Q: What does HSE06 hybrid DFT give for a (010)-oriented surface of orthorhombic BaF22Sb2Xe5 [Fmmm, no. 69] (terminated by F over 4 F, from the bulk band edges)?
A: The ionization potential is 10.59 eV.